DFT results

* Ti(N(CH3)2)2(NH)Cl adsorbed on N/Ti-terminated TiN(100): rev-vdW-DF2 (remark: this method missed its lab check) formation energy w.r.t. Ti(s) + CH4(g) + NH3(g) + HCl(g) + H2(g) -2.23 eV
* diamond cubic Si in Fd-3m, pair made of a Bi substitutional and a N substitutional (Bi_Si–N_Si), charge 0, C3v symmetry, atom: the defect's N, with 3 Si as neighbours: r²SCAN ωE (stiffest axis, all other atoms clamped) 603 cm⁻¹, ν̃_E (intermediate-stiffness axis, all other atoms fixed) 594 cm⁻¹, lowest principal Einstein frequency of the atom with the rest of the lattice held fixed 333 cm⁻¹
* BaZrO3 perovskite, coherently strained (111) film, biaxial ε∥ = 0%, C2/c symmetry: LDA (remark: not checked against measurements; its symmetry isn't settled) calculated E_gap 3.28 eV
* non-crystalline In–Ga–Zn oxide with [In]:[Ga]:[Zn] = 3:1:2, In atom (bonded to 5 O and 1 H; to 6 O without the defect; 2.34 Å from the defect) at an O vacancy holding one H (charge +1; as H on metal; the missing O was bonded to 4 In; nearest metals In at 2.0 Å, In at 2.3 Å, In at 2.4 Å, In at 2.4 Å and In at 3.4 Å): r²SCAN (remark: such values missed their lab check, which had only other elements; a learned potential made the glass; the structure isn't a minimum in HSE06; includes a lasting rearrangement of the glass) ¹¹⁵In quadrupolar coupling constant C_Q 151 MHz, EFG asymmetry parameter η 0.42
* GaN(0001) with 5.7 × 10¹⁴ HF/cm² adsorbed on an initial termination of 75% Ga–OH and 25% Ga–H2O, 1.05 nm² surface cell: r2SCAN+rVV10 (remark: a rebuilt layer, which a real surface needn't reach; from a provisional projection; the polar slab has an unscreened field; the starting surface has a lower form) initial mean ICOHP of intact N–Ga backbonds, surface N later bonded to 1 added H -5.79 eV, ICOHP_avg,after of retained N–Ga back bonds for surface N coordinated by 1 added H -5.66 eV
* amorphous Al2O3 surface bearing 7.2 OH groups per nm², reaction C6H15OSi* + H* → C6H16OSi at a full inhibitor layer of butyl(dimethylamino)dimethylsilane (bound by SiMe2(nBu)(NMe2) + H* → SiC6H15* + C2H7N; 2.7 per nm²), 1.11 nm² supercell: transition-state theory on HSE06-D3(BJ)//r2SCAN+rVV10 (remark: r2SCAN+rVV10 missed its lab check on layers' densities and losses; one patch of a glass that a learned potential made; the slab has a lower form) forward Arrhenius activation energy at 250 °C 0.37 eV, log10 of the forward reaction rate constant in s⁻¹, T = 250 °C 9.3, decadic logarithm of the reverse reaction rate constant, k in s⁻¹, at 250 °C 12.3, kB T² d ln k_des/dT for the gaseous product at 250 °C 1.22 eV, 250 °C desorption rate constant of the gaseous product, as log10(k/s⁻¹) 7.6
* monoclinic ZrO2 in P21/c, Se on O's site, on the 4e site with 3 Zr + 1 O neighbours at a mean 2.21 Å: DD-RSH-CAM nearest-neighbour Se–Zr distance, charge state 0 2.49 Å, displacement of Se from the lattice site in charge state 0 0.91 Å, nearest-neighbour Se–Zr distance, charge state -2 2.48 Å, displacement of Se from the lattice site in charge state -2 1.16 Å
* parallel bilayer WSe2 on the sliding pathway with initial state AbA BcB and final state AbA CaC, out-of-plane pressure of 4 GPa, stacking labeled bottom to top, anions in uppercase: r2SCAN+rVV10 (remark: not checked against measurements) γDW (shear, Frenkel-Kontorova) 1.453 eV/nm, formation energy of a tensile domain wall within the FK model 2.292 eV/nm, width of a tensile stacking boundary according to the Frenkel-Kontorova model 4.34 nm
* bixbyite In2O3, Ca dopant on an In site (Ca_In), charge +1, spin 1, on the In site with 6 O at a mean 2.18 Å, about Ci symmetry, nucleus: In with 5 O at 2.08 to 2.21 Å, 2.55 Å from the atom with the most spin, mean of 2 alike: HSE06 (remark: a lower, rearranged state exists) NQCC of ¹¹⁵In 112 MHz, EFG asymmetry parameter η 0.47, spin density integrated over the atom's Voronoi cell -0.007 electrons, integrated s spin density inside the atomic PAW sphere -0.009 electrons, p contribution to the site's PAW-sphere spin magnetisation -0.008 electrons, Nd↑ − Nd↓ in the atom's PAW sphere 0.007 electrons
* neutral N atom interacting with a neutral Sb atom in vacuum, lowest electronic state found, classical scattering, repulsive part of the potential, vs. center-of-mass energy: scalar-relativistic LDA (remark: not checked against measurements) elastic momentum-transfer cross section Qm at 100 eV 2.99 Å², elastic momentum-transfer cross section Qm at 300 eV 1.73 Å², elastic momentum-transfer cross section Qm at 1000 eV 0.840 Å², elastic momentum-transfer cross section Qm at 3000 eV 0.373 Å²
* Pt2MgCa2 in Immm, single-crystalline, (011) top surface, I ∥ [100], specularity parameter p = 0 at all surfaces: r2SCAN + a Boltzmann size-effect model (remark: not checked against measurements; its bulk resistivity comes from a calculation that missed its lab check) resistivity at 295 K for a film thickness of 5 nm 19.9 μΩ-cm, resistivity at 295 K for a film thickness of 10 nm 14.1 μΩ-cm, resistivity at 295 K for a film thickness of 20 nm 11.0 μΩ-cm
* 3C-SiC, Ge dopant on a C site (Ge_C), uncharged: HSE06 (partly with r2SCAN force constants) + T-matrix and Boltzmann transport (remark: the same calculation in r2SCAN missed its lab check; may not be converged in the phonon mesh) lattice contribution to the thermal conductivity at 300 K with 1 × 10¹⁷ defects per cm³ 538 W/mK, phononic thermal conductivity at 300 K with 1 × 10¹⁸ defects per cubic centimeter 512 W/mK, 300 K lattice thermal conductivity at a defect density of 1E19 cm-3 407 W/mK, κ_latt(300 K) at a defect concentration of 1×10²⁰ cm⁻³ 225 W/mK
* second transition state in the aqueous cleavage of the Si-N bond of Si(NH2)3-NH2 (a cluster model of silicon nitride) by HO2⁻ (keeping its O-O bond), 3 further explicit waters, etchant at 1 mol/L, associative path; at this point: H transfer: B3LYP-D4/C-PCM Si–N(leaving group) distance 1.771 Å, modulus of the imaginary frequency ωi 1053 cm⁻¹
* gas-phase reaction CH3CH2CCH → CH2CCH + CH3: a collision-limit estimate on CCSD(T)//PBE0-D3(BJ) with Lindemann falloff (remark: not checked against measurements) log10 of the upper-bound rate coefficient in s⁻¹ (300 °C, 100 Pa N2 buffer gas) -11.4
* clean Si(001)-(2×1) with its surface layer replaced by As, neutral As atom on Si's site, 2.36 nm² surface cell: r2SCAN+rVV10 (remark: this method missed its lab check) E(layer 2) − E(layer 9) 0.12 eV, segregation energy from the ninth to the third atomic layer (between the dimer rows), negative if favourable 0.14 eV, segregation energy from the ninth to the third atomic layer (under a dimer row), negative if favourable -0.03 eV, layer-9-to-layer-4 segregation energy, inter-row position, negative values favour segregation 0.08 eV, energy of the atom in the fourth layer under a dimer row relative to the ninth layer 0.00 eV, ΔE_seg (L9 → L6), <0 favourable 0.00 eV
* silver incorporated at one Si lattice site 0.4 Å beneath the TaSi2(10-12) surface (Si-terminated): RPBE on rescaled rev-vdW-DF2 geometries (remark: the same calculation in rev-vdW-DF2 missed its lab check on pure metals) ΔE_sub (Ag from Ag(s), Si to Si(s)) 0.98 eV, energy change on moving the impurity to this site from an equivalent site 4.2 Å below the surface -1.39 eV